DFT results

Calculations on a (100) film of LiAl3 (about 10 Å thick, with Mg for the outermost Al) with DFT-PBE yield a density of states within about 0.2 eV of the Fermi level of 0.417 states/eV per atom.
With vdW-DF, we obtain for trigonal GeSi3C3Sn in #156 (remark: doubtful: the average over energy may be far from the value at the Fermi level itself, and can even change the other way) a density of states within about 0.4 eV of the Fermi level of 0.142 states/eV per atom.
Calculations on TiNbGe2 in Cmmm with MACE-MPA-0 (machine-learned potential) yield a volume of 17 Å³ per atom.
With DFT-PBE, we obtain for tetragonal YAgIn (110) in #107 (t_film = 12.4 Å) a mean distance to the nearest neighbour of 3.006 Å, a distance between the film's outermost nuclei of 10.02 Å and a shortest distance between two atoms of 2.910 Å.
With DFT-r2SCAN, we obtain for a C substitutional on N (next to 2 Hf and 4 Zr) in monoclinic ordered Hf0.5Zr0.5N in #12 (x_C = 6.25%) a lattice constant a of 10.67 Å, a lattice constant b of 3.216 Å, a lattice constant c of 5.612 Å, a mean distance from the doped site to its 6 nearest neighbours of 2.260 Å and a change in volume per atom of 0.557 %.
Calculations on a sheet of WSSe in P3m1 (1 layer) with PBE+D3(BJ) (remark: doubtful) yield an ionization energy of 5.7 eV.
Calculations on trigonal CoPtNi in #156 with SevenNet-l3i5 (machine-learned potential) yield a lowest optical phonon at the zone centre (negative if imaginary) of 78.94 cm⁻¹.
Calculations on Cd8S4TeSe3 in P3m1 with DFT-PBE yield an electron effective mass of 0.08 electron masses.